compound	symmetry	functional	remark	formation energy [eV/atom]
Mo2N4NbZr	Pmm2, orthorhombic	PET-OMat-S (machine-learned potential)	-	-0.8
RuTa2Ti	Immm, orthorhombic	r2SCAN	-	-0.4
AgAu3Hf2	P4mm, tetragonal	LDA	doubtful: it includes the strain energy of another functional's geometry	-0.5
NaSe2Ta	P-6m2, hexagonal	RPA@r²SCAN	-	-1.1
MnFe2Ni	I4/mmm	RPA@PBEsol	doubtful: it includes the strain energy of another functional's geometry	0.0
Sc3Si	Pm-3m, cubic	LDA	-	-0.4
B4GaMo	Immm, orthorhombic	BEEF-vdW	-	0.1
ZrTiGe2	P2/m	HSE06	-	-0.6